DFT results

Compound, Symmetry, System, Method, Electron affinity [eV]
Rb2Se5, P212121, "(101) surface plane, terminated by Se over Se, Se and RbSe, from the bulk band edges", r2SCAN+rVV10, 3.61
GeSiS4, I-4, "(110) surface, ending in Ge over S, from the bulk band edges", HSE06 hybrid DFT, 2.97
Ag3SbF12, P-1, "(001) surface plane, terminated by F over 2 F, from the bulk band edges", HSE06 hybrid DFT, 8.06
BiIrS, P213, "(210) surface plane, terminated by Ir over Bi2S2, from the bulk band edges", r2SCAN meta-GGA, 3.88